First-principles data

Formula  Space group  Functional  net spin moment [μB/atom]
CaScSi  Pnma, #62  r2SCAN meta-GGA  0.33
Li3MgTaO5  P-1, #2  r2SCAN meta-GGA  0.00